Calculated properties

(10$\bar{1}$1) AgIn$_{2}$ surface in P$\bar{3}$m1, #164, t$_{film}$ = 5.4 Å
functional: DFT (PBE)
mean distance to the nearest neighbour: 2.865 Å
distance between the film's outermost nuclei: 4.888 Å
shortest distance between two atoms: 2.821 Å

(001) Si$_{4}$TiZr surface in C2/m, #12, t$_{film}$ = 14.4 Å
functional: r2SCAN meta-GGA
mean distance to the nearest neighbour: 2.498 Å
distance between the film's outermost nuclei: 12.73 Å
shortest distance between two atoms: 2.330 Å

(100) P$_{2}$Pd surface in C2/c, #15, t$_{film}$ = 8.8 Å
functional: r2SCAN meta-GGA
mean distance to the nearest neighbour: 2.234 Å
distance between the film's outermost nuclei: 5.977 Å
shortest distance between two atoms: 2.199 Å

IrRh$_{5}$, (100)-oriented film, t$_{film}$ ≈ 13 Å, surface ∥ parent {111}_cubic, outermost Rh → Cu
functional: DFT (PBE)
mean distance to the nearest neighbour: 2.647 Å
height between the outermost atoms: 10.85 Å
distance from a replaced site to the nearest atom of the rest of the film: 2.623 Å

(110) Cu$_{2}$Ni surface in Fm$\bar{3}$m, #225, t$_{film}$ = 9.4 Å
functional: r2SCAN meta-GGA
mean distance to the nearest neighbour: 2.324 Å
distance between the film's outermost nuclei: 7.810 Å
shortest distance between two atoms: 2.303 Å

HfS$_{8}$TiZr$_{2}$ in Amm2, #38, atomically thin sheet, 1L nanosheet
functional: PBE+D3(BJ)
mean distance to the nearest neighbour: 2.426 Å
height between the outermost atoms: 5.840 Å
lattice constant a: 3.580 Å
lattice constant b: 9.896 Å

(11$\bar{2}$0) AlGaPSb surface in R3m, #160, t$_{film}$ = 8.2 Å
functional: DFT (PBEsol)
mean distance to the nearest neighbour: 2.437 Å
distance between the film's outermost nuclei: 7.110 Å
shortest distance between two atoms: 2.322 Å

coloradoite (HgTe), (110) surface plane, t$_{film}$ = 4.7 Å
functional: DFT (PBE)
mean distance to the nearest neighbour: 2.789 Å
distance between the film's outermost nuclei: 2.840 Å
shortest distance between two atoms: 2.789 Å

(110) pyrite IrO$_{2}$ surface, t$_{film}$ = 3.4 Å
functional: r2SCAN meta-GGA
mean distance to the nearest neighbour: 1.893 Å
distance between the film's outermost nuclei: 3.135 Å
shortest distance between two atoms: 1.881 Å

(11$\bar{2}$0) Ca$_{2}$IN surface in R$\bar{3}$m, #166, t$_{film}$ = 7.5 Å
functional: DFT (PBEsol)
mean distance to the nearest neighbour: 2.506 Å
distance between the film's outermost nuclei: 6.761 Å
shortest distance between two atoms: 2.223 Å

(001) GeSiTi surface in C2/c, #15, t$_{film}$ = 6.5 Å
functional: DFT (PBEsol)
mean distance to the nearest neighbour: 2.572 Å
distance between the film's outermost nuclei: 4.659 Å
shortest distance between two atoms: 2.487 Å

(0001) Te surface in P3$_{1}$21, #152, t$_{film}$ = 10.0 Å
functional: r2SCAN meta-GGA
mean distance to the nearest neighbour: 2.761 Å
distance between the film's outermost nuclei: 7.034 Å
shortest distance between two atoms: 2.669 Å

(100) Al$_{4}$CuPt surface in I422, #97, t$_{film}$ = 12.2 Å
functional: DFT (PBEsol)
mean distance to the nearest neighbour: 2.512 Å
distance between the film's outermost nuclei: 10.70 Å
shortest distance between two atoms: 2.470 Å

BiSb3Se4Te2 in Pm, sheet, 2 layers
functional: PBE+D3(BJ)
mean distance to the nearest neighbour: 2.853 Å
height between the outermost atoms: 16.84 Å
mean spacing of the layers: 9.629 Å

(001) MoW$_{2}$ surface in Fmmm, #69, t$_{film}$ = 13.5 Å
functional: DFT (PBE)
mean distance to the nearest neighbour: 2.699 Å
distance between the film's outermost nuclei: 11.05 Å
shortest distance between two atoms: 2.673 Å

CdCl2-type I$_{2}$Ni, atomically thin sheet, 2-layer-thick film
functional: rev-vdW-DF2
remark: not the ground state
mean distance to the nearest neighbour: 2.722 Å
height between the outermost atoms: 9.576 Å
mean spacing of the layers: 6.547 Å